DFT results

Task: estimate the hybrid DFT (HSE06) result for HfO<sub>6</sub>ScTa [P-31c].
Answer: cell length a 5.258 angstrom, unit cell dimension c 9.059 angstrom, ρ<sub>calc</sub> 7.663 g/cm³, mean nearest-neighbour distance 2.016 angstrom, minimum first-shell coordination distance d<sub>min</sub> of Ta 1.986 angstrom and longest Ta bond length in the first coordination shell 1.986 angstrom

Q: What does PET-OMat-S (machine-learned potential) give for Al<sub>2</sub>InPSb<sub>2</sub> [Cm]?
A: The G<sub>H</sub> is 27.66 GPa, the Hill Young's modulus E<sub>H</sub> is 70.56 GPa, the Voigt-Reuss-Hill Poisson ratio ν<sub>VRH</sub> is 0.275, the H<sub>V</sub> (empirical estimate) is 4.177 GPa, the polycrystalline longitudinal elastic wave velocity v<sub>l</sub> is 4.550 km/s and the polycrystalline shear wave velocity is 2.533 km/s.

Task: estimate the DFT (r2SCAN) result for HLaS [P-6m2] (under 6 GPa pressure).
Answer: volume per atom 17 Å^3/atom

Task: estimate the DFT (LDA) result for Ag<sub>3</sub>Au<sub>4</sub>Mn<sub>2</sub> [C2/m].
Answer: net spin moment 0.9 Bohr magnetons per atom

Task: estimate the DFT (r2SCAN) result for Au<sub>5</sub>K<sub>7</sub>O<sub>16</sub>Sb<sub>4</sub> [P2] (lattice fixed to that of K<sub>7</sub>Ag<sub>5</sub>Sb<sub>4</sub>O<sub>16</sub>) (remark: doubtful).
Answer: directionally averaged hole effective mass (harmonic mean) 2.436 m_0

Q: What does RS-DDH give for Br<sub>6</sub>HfLi<sub>2</sub> [P-31m]?
A: The theoretical E<sub>g</sub>^dir is 5.222 eV.

Task: estimate the r²SCAN+rVV10 result for Ge<sub>2</sub>PtSe<sub>2</sub>Te<sub>2</sub> [C2/m] (remark: doubtful: the gap is so narrow that the bands may be crossed or inverted).
Answer: theoretical E<sub>g</sub>^dir 0.147 eV

Task: estimate the revPBE0 result for RbFeO6I [P312].
Answer: net spin moment 0.2 Bohr magnetons per atom

Task: estimate the SevenNet-l3i5 (machine-learned potential) result for CoIn<sub>8</sub>La<sub>2</sub> [P4/mmm].
Answer: lowest zone-centre optic mode frequency (negative when imaginary) 32.52 cm⁻¹

Experimentally, unstrained CoNi3 (Fm-3m) has an ordered moment of 1.9 μB (for Co, neutron diffraction).
Task: estimate the r²SCAN+rVV10 result for CoNi3 [P-6m2] (+0.5% biaxial strain in the (0001) plane).
Answer: density of states within about 0.2 eV of the Fermi energy 1.162 states/eV per atom, average band velocity magnitude at E<sub>F</sub> 3.014 10⁵ m/s, spin polarization near the Fermi level -76.05 %, largest on-site spin moment 1.992 Bohr magnetons, strain energy per atom 0.876 meV atom⁻¹ and mean in-plane stress (negative in compression) 2.422 GPa

Task: estimate the HSE06+D3(BJ) result for Ba<sub>2</sub>S<sub>2</sub>SeTe [Pm].
Answer: theoretical energy band gap 1.0 eV

Q: What does DFT (r2SCAN) give for Ni2Si [Pnma] (+1% uniaxial strain along [010])?
A: The density of states within about 0.4 eV of the Fermi energy is 0.399 states/eV per atom, the strain energy per atom is 0.868 meV atom⁻¹ and the σ (uniaxial, tension positive) is 2.414 GPa.

Task: estimate the optB88-vdW result for TaS2 [Fmm2] (started as Cmm2).
Answer: density of states within about 0.4 eV of the Fermi energy 0.647 states/eV per atom and energy per atom referenced to the Fmm2 structure 0.38 meV atom⁻¹

Task: estimate the PET-OMat-S (machine-learned potential) result for CoMn<sub>3</sub>Ni<sub>7</sub>Pt [Pmm2].
Answer: G<sub>H</sub> 90.98 GPa, Hill Young's modulus E<sub>H</sub> 228.0 GPa, Voigt-Reuss-Hill Poisson ratio ν<sub>VRH</sub> 0.253, polycrystalline longitudinal elastic wave velocity v<sub>l</sub> 5.289 km/s, polycrystalline shear wave velocity 3.042 km/s and Debye temperature from elastic wave velocities 443.3 K

Task: estimate the PET-OMat-S (machine-learned potential) result for CoSi<sub>2</sub>TaZr [C2/m].
Answer: volume per atom 15 Å^3/atom

Task: estimate the LDA+SOC result for La2CrIr3P4 [P-4m2].
Answer: density of states within about 0.2 eV of the Fermi energy 0.438 states/eV per atom, largest on-site spin moment 2.232 Bohr magnetons and maximum absolute m<sub>orb</sub> over all atomic sites 0.047 Bohr magnetons

Q: What does DFT (r2SCAN) give for Mn<sub>3</sub>S<sub>3</sub>Se<sub>2</sub>Sn<sub>2</sub> [R3m] (lattice fixed to that of Sn<sub>2</sub>Cd<sub>3</sub>S<sub>3</sub>Se<sub>2</sub>)?
A: The net spin moment is 1.5 Bohr magnetons per atom.

Q: What does r²SCAN+D3(BJ) give for CH<sub>7</sub>Ga<sub>3</sub>O [P-1]?
A: The lowest zone-centre optic mode frequency (negative when imaginary) is 33.30 cm⁻¹, the mean clamped-ion dielectric constant is 3.116 and the orientationally averaged refractive index in the long-wavelength limit is 1.765.

Q: What does N12-SX give for ScInS3 [Cmc21]?
A: The threshold energy for strong absorption (10 per micrometer) is 3.557 eV, the R(589 nm) is 19.93 %, the real refractive index (589 nm) is 2.613, the imaginary part of the refractive index at 589 nm is 0.000, the real refractive index (193 nm) is 2.082 and the imaginary part of the refractive index at 193 nm is 1.767.

Q: What does hybrid DFT (HSE06) give for Rb2AgF5 [P4/mmm] (-1.5% uniaxial strain along [100]) (remark: doubtful)?
A: The theoretical E<sub>g</sub>^dir is 0.474 eV.

Task: estimate the DFT (r2SCAN) result for AuClI<sub>2</sub>K<sub>4</sub> [Imma].
Answer: relative energy E<sub>rel</sub> (reference: P-1 ordering) -7.422 meV atom⁻¹

Task: estimate the rVV10 result for AgAu<sub>3</sub>Cr<sub>2</sub>Pd<sub>2</sub> [Fmmm] (remark: doubtful: it includes the strain energy of another functional's geometry).
Answer: formation energy 0.1 eV/atom

Task: estimate the DFT (LDA) result for Ruddlesden-Popper Ba<sub>4</sub>S<sub>10</sub>Zr<sub>3</sub> [I4/mmm] (+3% [110] uniaxial strain).
Answer: theoretical energy band gap 0.3 eV

Q: What does SevenNet-0+D3(BJ) (machine-learned potential) give for Sr3Sc4O9 [R3]?
A: The G<sub>H</sub> is 60.61 GPa, the Hill Young's modulus E<sub>H</sub> is 157.6 GPa, the single-crystal elastic constant C11 is 230.9 GPa, the single-crystal elastic constant C12 is 101.8 GPa, the single-crystal elastic constant C13 is 67.42 GPa and the single-crystal elastic constant C33 is 249.4 GPa.